r2SCAN+U gives MgMn₂(PO₄)₂ (Amm2, #38) a me* along b of 0.46 m₀, an effective electron mass in the c direction of 0.48 m₀ and an a-axis electron effective mass of 0.49 m₀.
HSE predicts that pyrite-type GeN₂ has a computed band-gap energy of 3.86 eV.
r²SCAN predicts that Ca₂PdScO₆ (P2₁/c, #14) has an atomic volume of 11.8 Å3/atom.
r²SCAN predicts that Ba₂PdPtGa₆ (R3̄m, #166) has an atomic volume of 22.4 Å3/atom.
r2SCAN+rVV10 predicts that ordered Tl₂Ge₀.₅Si₀.₅S₃ (P1, #1) has an E_form of -0.59 eV per atom.
r²SCAN gives NbMnCoRu (F-43m) an interband imaginary permittivity ε″ at 0.5 eV of 76, an interband imaginary permittivity ε″ at 0.75 eV of 39, an interband imaginary permittivity ε″ at 1 eV of 34, an interband imaginary permittivity ε″ at 1.25 eV of 25, an interband imaginary permittivity ε″ at 1.5 eV of 25 and an interband imaginary permittivity ε″ at 2 eV of 29.
r²SCAN predicts that Sc2PS (R-3m) (remark: metallic, and in good metals electrons carry most of the heat) has a Wiedemann–Franz estimate of κe at T = 300 K of 49 W/m-K, a ratio of bulk to shear moduli (K/G) of 1.43, a longitudinal wave speed cL of 7.52 km/s, a sound velocity vT (shear mode) of 4.52 km/s, a Debye sound velocity vD of 5.00 km/s, a θD of 565 K and a minimum lattice thermal conductivity of 1.3 W/m-K.
r²SCAN gives Cu₂Au₄Al₃ (C2/c, #15) an E_form of -0.26 eV per atom.
r²SCAN gives Ca₃LaGe₂ (Pmc2₁, #26) a magnetisation μ0M of 0.066 T and a spin polarization P at the Fermi energy of 82 %.
r²SCAN gives BaPt₂In₂ (C2/c, #15) a principal EFG component Vzz at the Ba site of -13.0 ×10²¹ V/m², an asymmetry parameter η of the Ba EFG tensor of 0.82, a magnitude of e²qQ/h at the Ba site of 74.5 MHz, a highest-frequency Ba NQR line of 41.2 MHz, a principal EFG component Vzz at the In site of 20.0 ×10²¹ V/m² and an asymmetry parameter η of the In EFG tensor of 0.76.
r²SCAN predicts that Mn₂Ir₅SnB₂ (P4/mbm, #127) has an atomic volume of 13.6 Å3/atom.
r²SCAN gives Sc₇GaS₅ (Cmcm, #63) a plasma frequency of 2.52 eV, a r.m.s. Fermi speed of 2.83 ×10⁵ m/s, a product of electrical resistivity ρ and carrier mean free path λ of 23.5 ×10⁻¹⁶ Ω m², a lowest free-carrier plasma energy of 1.99 eV, a maximum Drude plasma frequency of 2.80 eV and an electrical resistivity times electron mean free path (ρ·λ) for transport along the best axis of 19.5 ×10⁻¹⁶ Ω m².